Calculated properties

- Cs2CrSe2 (Cmcm): GGA-PBE enthalpy of formation -0.8 eV atom⁻¹
- Ir2Ni2ReW (P21/m): r²SCAN enthalpy of formation -0.2 eV atom⁻¹
- BNi3Sc (Pm-3m): r²SCAN enthalpy of formation -0.4 eV atom⁻¹
- GdYZr3N5 (Cm): r²SCAN enthalpy of formation -1.9 eV atom⁻¹
- DyFe2O6Y (Pmc21): r2SCAN+U enthalpy of formation -2.9 eV atom⁻¹
- Na5LaSe4 (I-42d): r2SCAN+rVV10 enthalpy of formation -1.4 eV atom⁻¹
- BaLaDyMgSe2S3 (Cmc21): GGA-PBE enthalpy of formation -1.9 eV atom⁻¹
- Be8Co17Nb4Si11 (R3m): r²SCAN enthalpy of formation -0.5 eV atom⁻¹
- Co8K7O16 (P4mm): r2SCAN+U enthalpy of formation -1.4 eV atom⁻¹
- Mn3O6Tl (Cm): r2SCAN+rVV10 enthalpy of formation -1.9 eV atom⁻¹
- LiNi3O6 (C2/m): r2SCAN+U enthalpy of formation -1.0 eV atom⁻¹
- Fe6Mn4O12Se (I-43m): r2SCAN+U enthalpy of formation -1.7 eV atom⁻¹